Simulation summary

- Cu2 O2 Sr1 (space group I4₁/amd), +0.5% isotropic strain within the (001) plane: r2SCAN lattice strain Δd/d_0 of the (001) planes -0.329 %
- Ge7Si3 (space group R3m): LDA computed band-gap energy 0.4 eV
- As1 Be1 Na1 (space group P-6m2): RPA@r²SCAN E_form -0.5 eV/atom
- Cs2PbS2O8 (space group R-3m): MACE-MPA-0 (machine-learned potential) E_form -1.8 eV/atom
- Al1 Co2 Ni1 (space group P4/mmm), pressure: 6 GPa: BEEF-vdW (remark: without LO-TO splitting) highest Γ-point phonon frequency 360 cm⁻¹
- As2 Lu1 Na1 O7 (space group C2), fixed NaScAs₂O₇ cell: PBEsol static dielectric constant 11
- zirconium dialuminide (ZrAl₂) (space group P6/mmm): LDA V/N 17 Å³/atom
- Ag1 Au1 (space group P-6m2): HSE06 density of states N(E) averaged over approximately E_F ± 0.2 eV 0.250 states/eV per atom, ⟨v_F⟩ 14.83 10⁵ m/s
- Ba4 In1 Sb4 Tl3 (space group Cm): r2SCAN V/N 39 Å³/atom
- SrGa3 (space group R-3m): PBEsol elastic tensor component C13 30.88 GPa, elastic tensor component C33 56.65 GPa, elastic tensor component C44 33.32 GPa, isotropically averaged Drude plasma energy 4.996 eV, basal-plane Drude plasma energy ħω_p 5.284 eV, bare c-axis plasma frequency ω_p,c 4.365 eV
- Hf1 N3 Zr2 (space group Immm), fixed Zr₂NbN₃ cell: LDA computed band-gap energy 0.0 eV
- Al1 Cu1 O6 Si2 (space group R32): HSE06 (remark: doubtful) hole effective mass m_h* harmonically averaged over directions 2.790 m_0